Calculated properties

Task: estimate the DFT (PBE) result for the (100) surface of Re3Ir (I4/mmm) (3.9 Å film).
Answer: density of states within about 0.2 eV of the Fermi level 1.404 states/eV per atom

Q: What does DFT (PBEsol) give for AlIn3P3Sb (No. 39)?
A: The formation energy is -0.23 eV/atom.

Task: estimate the DFT-LDA result for Au substituting for Cu in TiCuAl4 (I4/mmm) (1 in 4) (remark: doubtful).
Answer: density of states within about 0.4 eV of the Fermi level 0.712 states/eV per atom

Task: estimate the PBE0@PBE result for SiO2 (silica) (No. 82).
Answer: calculated band gap 8.21 eV
In experiments on SiO2 (phase not stated), the band gap is 9.0 eV (300 K).

Q: What does DFT (PBEsol) give for Mn substituting for W (Mn_W) (site 1 of 2) in ordered W0.75Mo0.25Si2 (No. 10) (1-in-6 replacement)?
A: The substitution energy is 0.45 eV.

Q: What does SevenNet-0 (machine-learned potential) give for Li4NbTi3 (No. 229)?
A: The formation energy is 0.43 eV/atom.

Q: What does DFT (PBE) give for a nanosheet of BiSb3Se2Te2S2 (remark: doubtful: it includes the strain energy of another functional's geometry)?
A: The energy of mixing from BiSb3Se2Te4 and BiSb3Se2S4 as such sheets is -2.856 meV/atom.

Task: estimate the DFT (PBE) result for In substituting for Zn (In_Zn) in B2 ZnAu (No. 221) (1-in-16 replacement).
Answer: density of states within about 0.4 eV of the Fermi level 0.241 states/eV per atom